Calculated properties

Task: estimate the r2SCAN-D4//ωB97X-D3(BJ) result for the gas-phase dissociative electron attachment e⁻ + NHEt → MeCH=NH + H⁻ (parent molecule: ethylaminyl radical) (remark: not checked against measurements).
Answer: 0 K thermochemical threshold energy 0.61 eV

Q: What does B2GP-PLYP-D3(BJ)//ωB97X-D3(BJ) give for the dissociation of WF4(NH2) into WF3(NH2) and F in the gas phase (remark: not checked against measurements)?
A: The dissociation energy at 0 K is 5.29 eV.

Task: estimate the HSE06 hybrid DFT result for Mo at the Hf position in monoclinic HfO2 (charge -2, spin 1, about C1 symmetry, nucleus: O with 2 Hf at 2.01 to 2.03 Å and 1 Mo at 2.06 Å, 2.06 Å from the atom with the most spin) (remark: this charge is never the stable one).
Answer: isotropic hyperfine interaction with the oxygen-17 nucleus 0.17 MHz, anisotropic ¹⁷O hyperfine coupling constant b (A∥ = a + 2b) 2.81 MHz, oxygen-17 quadrupole coupling constant (QCC) 1.46 MHz, asymmetry parameter of the electric-field-gradient (EFG) tensor 0.64, net unpaired spin inside the atomic Voronoi polyhedron 0.076 electrons and site-projected net spin of p character (PAW sphere) 0.026 electrons

Task: estimate the r2SCAN+rVV10 result for the reaction MoOF4 → MoOF3* + F* at a full inhibitor layer of bis(dimethylamino)dimethylsilane (bound by SiMe2(NMe2)2 + H* → SiC4H12N* + C2H7N; 1.8 per nm²) on amorphous Al2O3 with 7.2 OH per nm² (1.11 nm² cell) (remark: one patch of a glass that a learned potential made; the slab has a lower form).
Answer: Bader partial charge on the reacting Al atom in the transition-state structure 2.58 e, Bader partial charge on the reacting O atom in the transition-state structure -1.29 e, Bader partial charge on the reacting Mo atom in the transition-state structure 2.98 e and Bader partial charge on the reacting F atom in the transition-state structure -0.69 e